DFT results

At the r²SCAN level, LaZnSn2 (space group P4/nmm) shows an intraband plasma frequency of 4.56 eV, a vF,rms of 7.15 ×10⁵ m/s, an interconnect figure of merit ρλ of 18.2 ×10⁻¹⁶ Ω m², an ωp,min of 2.89 eV, a largest principal value of ωp of 5.20 eV and a resistivity–mean free path product along the best axis of 14.7 ×10⁻¹⁶ Ω m².

At the r2SCAN shifted to the HSE06 gap level, Ag2HgSiO4 (space group Fmm2) shows a long-wavelength refractive index of 2.10, an electronic dielectric constant of 4.42, an index of refraction n for 589 nm light of 2.17, a long-wavelength Δn of 0.114, a double refraction for 589 nm light of 0.155 and an E_onset (direct absorption, α = 1/μm) of 1.53 eV.

According to r²SCAN, LaAg6In6 (space group Immm) has a DOS at the Fermi level of 0.26 per eV per atom.

According to r2SCAN+rVV10, V3MoSe8 (space group Pm) has a magnetic moment per atom of 0.23 μB/atom.

According to r²SCAN, Nb3RhC (space group Cmcm) has a C44 of 53.8 GPa, a C55 of 101 GPa and a C66 of 106 GPa.

At the r²SCAN level, EuTiN2 (space group Pmmn) shows an average Bader charge of Eu of 1.49 e, an average Bader charge of Ti of 1.94 e and an average Bader charge of N of -1.71 e.

At the r²SCAN level, SrPdAg (space group Cmcm) shows an intraband plasma frequency of 4.84 eV, a vF,rms of 7.88 ×10⁵ m/s, an interconnect figure of merit ρλ of 17.5 ×10⁻¹⁶ Ω m², an ωp,min of 3.96 eV, a largest principal value of ωp of 5.55 eV and a resistivity–mean free path product along the best axis of 14.0 ×10⁻¹⁶ Ω m².

At the r2SCAN+rVV10 level, NH4TlBr3 (space group P1) shows a mean atomic volume of 19.8 Å^3/atom.